Calculated properties

We ran r2SCAN molecular dynamics on one impact of a neutral 25 eV H atom on bare MgO(100) (incident along the normal, aimed at a point 0.1 Å from the highest Mg atom, on a line that passes 0.10 Å from Mg at the top and 0.09 Å from O 2.1 Å below the top, slab at 0 K) (remark: the pseudopotentials make the closest collision's repulsion too high; one trajectory, not a mean) and found that its H projectile depth at deepest penetration (from the topmost host atom, positive downward) is -0.61 Å, its minimum over time of the distance from the projectile to the nearest Mg atom is 0.68 Å, its minimum over time of the distance from the projectile to the nearest O atom is 2.02 Å, its highest recoil energy among the slab's magnesium atoms is 3.41 eV and its highest recoil energy among the slab's oxygen atoms is 1.04 eV. We ran r2SCAN molecular dynamics on one impact of a neutral 25 eV H atom on rearranged form of amorphous Al2O3 with F (incident along the normal, on a line that passes 1.32 Å from F 0.7 Å above the top and 1.45 Å from Al 0.5 Å below the top, slab at 0 K) (remark: one trajectory, not a mean; a learned potential made the glass) and found that its H projectile depth at deepest penetration (from the topmost host atom, positive downward) is 1.50 Å, its minimum over time of the distance from the projectile to the nearest Al atom is 0.91 Å, its minimum over time of the distance from the projectile to the nearest F atom is 1.32 Å, its minimum over time of the distance from the projectile to the nearest O atom is 0.62 Å, its highest recoil energy among the slab's aluminum atoms is 1.11 eV and its highest recoil energy among the slab's oxygen atoms is 1.45 eV.